Within r2SCAN, the Mn_Cu-H_i pair in copper dialuminide in I4/mcm, No. 140 (θ phase structure, 96-site supercell, 3.39 Å apart, sharing 1 host neighbour, H beside 2 Al) is found to have a d$_{min}$(H-Al) of 1.63 angstrom.